At the r²SCAN+rVV10 with PBEsol's Born charges and ε∞ level, Ruddlesden-Popper Sr5Ti4O13 with 1 La for Sr and 1 Na for Sr in 2 formula units (lowest arrangement found, stress-free, space group P1, the ideal Ruddlesden-Popper cell's axes a ≤ b, single domain at 0 K and fixed strain) (remark: this method missed its lab check; functionals disagree on whether it's polar; the cell is polar, so this may be a frozen ferroelectric's response) shows an a-axis relative permittivity between −1 and +1 MV/cm of 126, a ΔP_a at E = 1 MV/cm (stiffer polarity) of 11.04 μC cm⁻², a capacitive energy density at an a-axis electric field of 1 MV/cm with the stiffer polarity of 4.74 J/cm³, a change in a-axis polarization from 0 to 1 MV/cm for the field polarity with the larger response of 11.13 μC cm⁻² and an energy stored per unit volume at 1 MV/cm along a, in the more easily polarised sense of 4.77 J/cm³.
At the r²SCAN+rVV10 with PBEsol's Born charges and ε∞ level, Ba₄Ti₃O₁₀ in the Ruddlesden-Popper structure ((001) film at -2% biaxial strain, space group Fmm2, the ideal Ruddlesden-Popper cell's axes a ≤ b, single domain at 0 K and fixed strain) (remark: this method missed its lab check; functionals disagree on whether it's polar; the soft mode is very sensitive to the pseudopotentials; the cell is polar, so this may be a frozen ferroelectric's response) shows a large-signal ε_r (E ⊥ film plane, ±1 MV/cm) of 59.2, an out-of-plane induced polarization at 1 MV/cm of 5.15 μC cm⁻² and a stored energy density at an out-of-plane field of 1 MV/cm of 2.54 J/cm³.
According to GGA-PBEsol, Ba-deficient BaZrO₃ perovskite (1 Ba vacancy and 2 H on interstitial sites per 8 f.u.) (lowest-energy configuration found, zero stress, Pmm2, pseudocubic axes a ≤ b ≤ c, single domain at 0 K, clamped strain) (remark: not checked against measurements) has an a-axis relative permittivity between −1 and +1 MV/cm of 46.1, a ΔP_a at E = 1 MV/cm of 3.99 μC cm⁻² and a dielectric energy density under a field of 1 MV/cm applied along a of 2.00 J/cm³.
At the GGA-PBEsol level, Ce-alloyed SrZrO₃ perovskite with 1 Ce on the Zr sublattice per 8 formula units (zero-stress P1̄ structure, a_pc ≤ b_pc ≤ c_pc, single domain, fixed strain, T = 0 K) (remark: not checked against measurements) shows an a-axis relative permittivity between −1 and +1 MV/cm of 43.0, a ΔP_a at E = 1 MV/cm of 3.71 μC cm⁻² and a dielectric energy density under a field of 1 MV/cm applied along a of 1.87 J/cm³.